DFT results

r²SCAN+rVV10 gives one Ar atom in AlN in the amorphous state (at the bottleneck found in one amorphous cell, encircled by 5 Al and 5 N atoms, centered 1.44 Å from the closest unperturbed network atom, Ar and Al making the closest contact at 2.21 Å) (remark: not checked against measurements; a learned potential made the glass; bonds of the glass change; a lower path may be missing) an energy barrier for permeation from the gas phase to the highest saddle point on the most favourable path through the glass of 8.13 eV, a diffusion barrier (highest point on the lowest-barrier path through the glass, relative to the lowest-energy site) of 5.16 eV and a ZPE correction to the permeation barrier of 0.04 eV.
PBE0-D3(BJ) on r²SCAN+rVV10 geometries gives one CH4 molecule in a-SiO2 with OH:Si = 1:6 (Si36O75H6 cell) (bottleneck of one cell, ring = 12 Si + 12 O, d(bottleneck center–nearest atom) = 2.35 Å in the unperturbed host, guest–host d_min = 2.11 Å for H···O) (remark: not checked against measurements; the glass is a bond-switching model) an energy barrier for permeation from the gas phase to the highest saddle point on the most favourable path through the glass of 0.63 eV and a diffusion barrier (highest point on the lowest-barrier path through the glass, relative to the lowest-energy site) of 1.02 eV.
rev-vdW-DF2 on r²SCAN+rVV10 geometries gives one CO molecule in Si32P4O74 supercell representing PSG with Si/P = 8 (at the migration bottleneck of one glass model, inside a ring with 9 Si, 1 P and 10 O members, centred 2.13 Å from the nearest atom before gas insertion, tightest contact 2.47 Å from guest C to host O) (remark: not checked against measurements; the glass is a bond-switching model) an energy barrier for permeation from the gas phase to the highest saddle point on the most favourable path through the glass of 0.90 eV and a diffusion barrier (highest point on the lowest-barrier path through the glass, relative to the lowest-energy site) of 1.08 eV.
rev-vdW-DF2 on r²SCAN+rVV10 geometries gives one CO2 molecule in Si42C10O64 model of amorphous silicon oxycarbide containing 9 at.% carbon and no hydrogen (site: one cell's bottleneck, ring: 6 Si, 2 C, 4 O, center to nearest atom of undisturbed glass: 1.61 Å, shortest contact: O–O 2.32 Å) (remark: not checked against measurements; the glass is a bond-switching model; for the intact gas, which may also react with the glass) an energy barrier for permeation from the gas phase to the highest saddle point on the most favourable path through the glass of 3.09 eV and a diffusion barrier (highest point on the lowest-barrier path through the glass, relative to the lowest-energy site) of 3.58 eV.
r²SCAN+rVV10 gives one He atom in hydrogenated amorphous silicon carbon nitride (SiCN:H) with 39 at.% H (model composition Si36N22C28H54) (at the bottleneck of one simulation cell, in a ring of 12 Si, 5 C and 7 N atoms, centered 1.76 Å from the nearest atom of the unperturbed glass, shortest contact He–H 1.93 Å) (remark: not checked against measurements; the glass is a bond-switching model) an energy barrier for permeation from the gas phase to the highest saddle point on the most favourable path through the glass of 0.42 eV, a diffusion barrier (highest point on the lowest-barrier path through the glass, relative to the lowest-energy site) of 0.45 eV and a ZPE correction to the permeation barrier of 0.05 eV.
r²SCAN+rVV10 gives one Ar atom in a-Si:H (10% H, H12Si108 cell) (at the bottleneck of one cell, 11-membered Si ring, centered 0.77 Å from the nearest atom of the unperturbed glass, shortest contact Ar–H 2.27 Å) (remark: not checked against measurements; a learned potential made the glass) an energy barrier for permeation from the gas phase to the highest saddle point on the most favourable path through the glass of 3.01 eV, a diffusion barrier (highest point on the lowest-barrier path through the glass, relative to the lowest-energy site) of 2.44 eV and a ZPE correction to the permeation barrier of 0.03 eV.
rev-vdW-DF2 on r²SCAN+rVV10 geometries gives one HCl molecule in hydrogenated amorphous silicon carbide (SiC:H) with 42% H (modelled as Si40C44H60) (at one cell's bottleneck, centred 1.48 Å from the nearest atom of the undisturbed glass, closest contact H to H 0.96 Å) (remark: not checked against measurements; the glass is a bond-switching model; for the intact gas, which may also react with the glass; the gas reacts beyond the saddle) an energy barrier for permeation from the gas phase to the highest saddle point on the most favourable path through the glass of 2.45 eV and a diffusion barrier (highest point on the lowest-barrier path through the glass, relative to the lowest-energy site) of 2.11 eV.
r²SCAN+rVV10 gives one Xe atom in amorphous organosilicate dielectric (SiCOH) averaging 0.33 methyl groups per silicon atom (simulated as Si30C10O55H30) (remark: not checked against measurements; the glass is a bond-switching model; in some cells the top is approximate, as no saddle converged) a median permeation activation energy E_P (5 cells, maximum along the most favorable pathway through the glass, measured from the free gas) of 0.88 eV, a ZPVE-corrected permeation energy barrier (top of the easiest percolation path through the glass, free gas taken as zero, median over 5 cells) of 0.89 eV, a migration barrier from the lowest-energy site to the highest saddle point on the most favorable path through the glass, median across 5 simulation cells of 1.28 eV and an E_top − E_site for diffusion, ZPE included (highest point of the easiest path through the glass above the lowest-energy site, 5-cell median) of 1.29 eV.
rev-vdW-DF2 on r²SCAN+rVV10 geometries gives one Ne atom in SiOCN (amorphous, 11 at% H, model formula Si40O40N18C10H14) (remark: not checked against measurements; the glass is a bond-switching model; in some cells the top is approximate, as no saddle converged) a median permeation activation energy E_P (5 cells, maximum along the most favorable pathway through the glass, measured from the free gas) of 0.43 eV and a migration barrier from the lowest-energy site to the highest saddle point on the most favorable path through the glass, median across 5 simulation cells of 0.54 eV.
rev-vdW-DF2 on r²SCAN+rVV10 geometries gives one CO2 molecule in low-k organosilicate glass (SiCOH) with a 2:3 CH3:Si ratio (Si27C18O45H54 supercell) (bottleneck of one cell, d(center–nearest atom) = 1.94 Å in the unperturbed host, guest–host d_min = 2.41 Å for O···H) (remark: not checked against measurements; the glass is a bond-switching model; what the saddle joins is unconfirmed; the top is approximate, as no saddle converged) an energy barrier for permeation from the gas phase to the highest saddle point on the most favourable path through the glass of -0.06 eV and a diffusion barrier (highest point on the lowest-barrier path through the glass, relative to the lowest-energy site) of 0.20 eV.
r²SCAN on r²SCAN+rVV10 geometries predicts that one HCl molecule in amorphous organosilica (SiCOH) with a quarter of its siloxane linkages replaced by Si-CH2-Si (represented by Si32C16O48H32) (bottleneck of one cell, d(center–nearest atom) = 2.03 Å in the unperturbed host, guest–host d_min = 1.89 Å for H···O) (remark: not checked against measurements; the glass is a bond-switching model; what the saddle joins is unconfirmed; the barrier is only a lower bound for its path) has an energy barrier for permeation from the gas phase to the highest saddle point on the most favourable path through the glass of 0.49 eV and a diffusion barrier (highest point on the lowest-barrier path through the glass, relative to the lowest-energy site) of 0.78 eV.
r²SCAN+rVV10 predicts that one CO2 molecule in amorphous SiO2 (at one cell's bottleneck, in a ring of 9 Si and 9 O atoms, centred 2.4 Å from the nearest atom of the undisturbed glass, closest contact C to O 2.53 Å) (remark: not checked against measurements; a learned potential made the glass) has an energy barrier for permeation from the gas phase to the highest saddle point on the most favourable path through the glass of -0.11 eV, a diffusion barrier (highest point on the lowest-barrier path through the glass, relative to the lowest-energy site) of 0.35 eV and a ZPE correction to the permeation barrier of 0.03 eV.
r²SCAN on r²SCAN+rVV10 geometries gives one Kr atom in amorphous Si2N2O (remark: not checked against measurements; a learned potential made the glass) a median permeation activation energy E_P (5 cells, maximum along the most favorable pathway through the glass, measured from the free gas) of 6.80 eV.
rev-vdW-DF2 on r²SCAN+rVV10 geometries gives one Kr atom in amorphous sp²-bonded BN (at one cell's bottleneck, in a ring of 8 B and 8 N atoms, centred 2.02 Å from the nearest atom of the undisturbed glass, closest contact Kr to B 2.48 Å) (remark: not checked against measurements; the glass is a bond-switching model) an energy barrier for permeation from the gas phase to the highest saddle point on the most favourable path through the glass of 2.76 eV and a diffusion barrier (highest point on the lowest-barrier path through the glass, relative to the lowest-energy site) of 2.44 eV.
PBE0-D3(BJ) on r²SCAN+rVV10 geometries predicts that one N2 molecule in Al2SiO5 in the amorphous state (bottleneck in one glass model, ring made of 2 Al, 3 Si and 5 O atoms, centred 1.59 Å from the nearest unperturbed host atom, closest guest–host contact N–Al at 2.05 Å) (remark: not checked against measurements; a learned potential made the glass) has an energy barrier for permeation from the gas phase to the highest saddle point on the most favourable path through the glass of 3.55 eV and a diffusion barrier (highest point on the lowest-barrier path through the glass, relative to the lowest-energy site) of 2.71 eV.
r²SCAN+rVV10 predicts that one HF molecule in hydrogenated amorphous silicon nitride (SiN:H) with 20% H (modelled as Si44N62H26) (at one cell's bottleneck, in a ring of 8 Si and 8 N atoms, centred 1.42 Å from the nearest atom of the undisturbed glass, closest contact H to N 1.31 Å) (remark: not checked against measurements; the glass is a bond-switching model; for the intact gas, which may also react with the glass; one of the path's saddles is unconfirmed, so the barrier may be too low) has an energy barrier for permeation from the gas phase to the highest saddle point on the most favourable path through the glass of 0.19 eV, a diffusion barrier (highest point on the lowest-barrier path through the glass, relative to the lowest-energy site) of 0.98 eV and a ZPE correction to the permeation barrier of 0.05 eV.